Calculated properties

When Ba2InGa3 (Cm) is calculated with r2SCAN, the density of electronic states g(E) within roughly 0.2 eV on either side of the Fermi level is 0.148 states/eV per atom.